ScTiO3 (space group R-3)
functional: r²SCAN+U
density: 4.17 g/cm³
energy above competing phases: 33 meV/atom

Sr5Nb3O13 (space group P6_3/m)
functional: r2SCAN
volume: 16.9 Å³ per atom

Ti2WGa (space group P4/mmm)
functional: r2SCAN
formation energy: -0.35 eV per atom

RaY2F8 (space group C2/m)
functional: r2SCAN
volume: 14.5 Å³ per atom

NaCd4P3 (space group R-3m)
functional: r²SCAN+rVV10
shear modulus: 26 GPa
Young's modulus: 66 GPa

CaBe2Ge2-type SmNi2As2, (101)-oriented surface, non-spin-polarized
functional: r2SCAN
work function: 3.27 eV

Zn2SnS4 (space group I-4), carriers: holes
functional: PBEsol, with HSE06's band energies
hole mobility from full matrix elements, along the best axis: 29 cm²/(V s)
hole mobility in the basal plane, where the crystal is tetragonal, trigonal or hexagonal: 29 cm²/(V s)
hole mobility along c, where the crystal is tetragonal, trigonal or hexagonal: 26 cm²/(V s)
weighted hole mobility, the mobility times the density-of-states mass to the power 3/2: 40 cm²/(V s)
momentum relaxation time of holes: 16 fs
size of the Seebeck coefficient with 10¹⁸ holes per cm³, by that model: 520 μV/K

CuZr2S4 (space group Fd-3m)
functional: r2SCAN
root-mean-square Fermi velocity: 4.56 10⁵ m/s
plasma frequency along a: 3.24 eV
plasma frequency along b: 3.24 eV
plasma frequency along c: 3.24 eV

YMnGe (space group Pnma)
functional: r²SCAN+rVV10
net magnetic moment: 0.00 μB per atom

Ti3Bi (space group Cmcm), (010)-oriented surface
functional: r2SCAN
surface energy: 0.86 J/m²

Sr4BiO7 (space group P2_1)
functional: r2SCAN
volume: 16.2 Å³ per atom

Pr2SiO4(CN2) (space group P-1)
functional: r2SCAN
lattice thermal conductivity in its best direction at 300 K by the Boltzmann equation in r2SCAN: 3.11 W/(m K)